1. B₃PAsSb (space group P3m1, #156): GGA-PBEsol hole eff. mass (directional harmonic avg.) 0.268 mₑ, Hill-averaged shear modulus G_H 114.3 GPa, Hill Young's modulus E_H 266.4 GPa, C11 292.4 GPa, C12 55.69 GPa
2. 14H-silicon carbide, +3% biaxial strain in the (0001) plane: GFN1-xTB (tight binding) hole eff. mass (directional harmonic avg.) 0.763 mₑ [experiment: unstrained SiC (phase not stated): hole mass 1 m_e]
3. MoSSe (space group Cm, #8): GFN1-xTB (tight binding) (remark: doubtful) hole eff. mass (directional harmonic avg.) 2.225 mₑ
4. CdZrO3 (space group R3c), -3% uniaxial strain along [1-100]: GGA-PBEsol hole eff. mass (directional harmonic avg.) 2.227 mₑ, E_strained − E_unstrained 7.046 meV per atom, uniaxial stress (tension positive) -5.718 GPa
5. alpha-boron, -0.8% biaxial strain in the (10-10) plane: GGA-PBEsol hole eff. mass (directional harmonic avg.) 0.276 mₑ, E_strained − E_unstrained 1.690 meV per atom, direction-averaged in-plane stress σ_ip (positive for tension) -4.636 GPa [experiment: unstrained B (β-rhombohedral, R-3m): hole mass 1.8 m_e]
6. Ge3Si3N8 (space group Cc): optB86b-vdW (remark: doubtful) hole eff. mass (directional harmonic avg.) 1.504 mₑ
7. yttrium niobate (YNbO₄) (space group P2/c, #13): RPBE hole eff. mass (directional harmonic avg.) 1.855 mₑ
8. hexagonal lanthanum oxide (space group P3̄m1, #164), +2% uniaxial strain along [0001]: LDA (remark: doubtful) hole eff. mass (directional harmonic avg.) 1.791 mₑ
9. YSc₂Ga₃N₆ (space group C2, #5), +1.5% biaxial strain in the (010) plane, other dimensions held: GGA-PBEsol hole eff. mass (directional harmonic avg.) 0.398 mₑ, E_strained − E_unstrained 6.825 meV per atom, direction-averaged in-plane stress σ_ip (positive for tension) 6.691 GPa
10. wurtzite-derived zinc silicon nitride, +1% biaxial strain in the (001) plane: r²SCAN hole eff. mass (directional harmonic avg.) 1.112 mₑ, E_strained − E_unstrained 2.933 meV per atom, direction-averaged in-plane stress σ_ip (positive for tension) 4.679 GPa
11. LaSb₅O₁₂ (space group R3̄m, #166), +2.4% biaxial strain in the (0001) plane, other dimensions held: revPBE (remark: doubtful) hole eff. mass (directional harmonic avg.) 2.779 mₑ
12. NaLaTi2O6 (space group Amm2), +3.6% shear strain between [010] and [001]: AM05 (remark: doubtful) hole eff. mass (directional harmonic avg.) 1.313 mₑ
13. BN (space group Fmm2), -2% uniaxial strain along [010]: GFN1-xTB (tight binding) (remark: doubtful) hole eff. mass (directional harmonic avg.) 1.368 mₑ
14. Y₃Au₃Sb₄ (space group I4̄3d, #220), -1.2% biaxial strain in the (001) plane: r²SCAN hole eff. mass (directional harmonic avg.) 0.794 mₑ, E_strained − E_unstrained 3.491 meV per atom, direction-averaged in-plane stress σ_ip (positive for tension) -1.921 GPa
15. SnSi₂O₆ (space group C2, #5): GGA-PBEsol (remark: doubtful) hole eff. mass (directional harmonic avg.) 3.140 mₑ
16. β-GaAlO₃, +6.75% shear strain between [001] and [010]: GGA-PBEsol (remark: doubtful) hole eff. mass (directional harmonic avg.) 3.897 mₑ
17. cubic cesium antimonide, at 1.5 GPa: GGA-PBEsol hole eff. mass (directional harmonic avg.) 0.558 mₑ
18. hawleyite (cadmium sulfide), -1.5% biaxial strain in the (111) plane: TPSS hole eff. mass (directional harmonic avg.) 0.326 mₑ, E_strained − E_unstrained 3.427 meV per atom, direction-averaged in-plane stress σ_ip (positive for tension) -1.398 GPa [experiment: unstrained CdS (phase not stated): hole mass 0.8 m_e (weighted average)]
19. Ba₄As₂O (space group I4/mmm, #139), on the lattice of Sr4As2O: GGA-PBE (remark: doubtful: the gap is so narrow that the bands may be inverted) hole eff. mass (directional harmonic avg.) 0.117 mₑ
20. HfSiC₂ (space group P6₃mc, #186): r2SCAN+rVV10 hole eff. mass (directional harmonic avg.) 1.340 mₑ
21. ordered ZnS₀.₂Se₀.₄Te₀.₄ (space group Imm2, #44), -0.8% uniaxial strain along [100]: r²SCAN hole eff. mass (directional harmonic avg.) 0.283 mₑ, E_strained − E_unstrained 0.430 meV per atom, uniaxial stress (tension positive) -0.652 GPa
22. HfSSe (space group C2/m, #12), +3.6% shear strain between [010] and [100]: rev-vdW-DF2 hole eff. mass (directional harmonic avg.) 0.281 mₑ, E_strained − E_unstrained 1.606 meV per atom, τ 0.595 GPa
23. Ga₂Al₂B₃As₇ (space group I4̄m2, #119): GGA-PBEsol hole eff. mass (directional harmonic avg.) 0.188 mₑ, Hill-averaged shear modulus G_H 58.03 GPa, Hill Young's modulus E_H 143.8 GPa, C11 177.1 GPa, C12 29.30 GPa
24. thortveitite-type magnesium pyrophosphate: GGA-PBEsol hole eff. mass (directional harmonic avg.) 2.198 mₑ
25. ordered K₀.₅Li₀.₅O₄I (space group R3̄m, #166), at 2.5 GPa: GLLB-SC (remark: doubtful) hole eff. mass (directional harmonic avg.) 3.122 mₑ
26. zirconium tetrafluoride (ZrF₄) (space group Ccce, #68), at 6 GPa: r2SCAN+D3(BJ) (remark: doubtful) hole eff. mass (directional harmonic avg.) 2.802 mₑ
27. Al₃PAs₂ (space group Cmc2₁, #36), +3% uniaxial strain along [010]: rSCAN hole eff. mass (directional harmonic avg.) 0.363 mₑ, E_strained − E_unstrained 7.599 meV per atom, uniaxial stress (tension positive) 3.706 GPa
28. cesium oxide (Cs₂O) (space group R3̄m, #166): revPBE+D3(BJ) (remark: doubtful: it relaxed to a cell whose proportions differ from the given one's by over 8%) hole eff. mass (directional harmonic avg.) 2.719 mₑ
29. copper indium sulfide (CuInS₂) (space group P6₃/mmc, #194): GGA-PBEsol (remark: doubtful) hole eff. mass (directional harmonic avg.) 0.723 mₑ [experiment: CuInS2 (roquesite, I-42d): hole mass 1.3 m_e (Hall effect)]
30. monoclinic hafnium oxide (space group P2₁/c, #14), +2.4% uniaxial strain along [010]: r²SCAN hole eff. mass (directional harmonic avg.) 3.088 mₑ
31. Sc2InAl2N5 (space group I4/mmm): r²SCAN (remark: doubtful) hole eff. mass (directional harmonic avg.) 0.383 mₑ
32. ordered Mg₀.₅Cd₀.₅SnO₃ (space group R3, #146), at 4 GPa: MS2 hole eff. mass (directional harmonic avg.) 2.179 mₑ